Calculated properties

compound	system	functional	result
second transition state in the aqueous cleavage of the Zr-N bond of ZrF3-NH2 (a cluster model of the oxidised surface of a nitride of Zr) by HF2⁻	3 further explicit waters, etchant at 1 mol/L, a path on which the metal first binds the new group; at this point: Zr-F forms	B3LYP-D4/C-PCM	Zr–N distance to the leaving group 2.371 Å; imag. freq. (abs. value) 113 1/cm; zirconium–fluorine separation along the forming bond 2.951 Å; angle between the forming bond and the leaving-group bond 64 deg
the reactant complex of the gas-phase protolysis Zr(N(CH3)2)4 + N2H4 → Zr(N(CH3)2)3(NH2NH) + HN(CH3)2	singlet	ωB97X-D3(BJ)	r_Zr–N (bond cleaved in the reaction) 2.08 Å; Mayer bond order (MBO) of the Zr–N bond cleaved during the reaction 0.82; r_H–N (bond cleaved in the reaction) 1.02 Å; Mayer bond order (MBO) of the H–N bond cleaved during the reaction 0.98; d(Zr–N) for the bond formed by the reaction 2.55 Å; Zr-N Mayer bond order (bond formed by the reaction) 0.32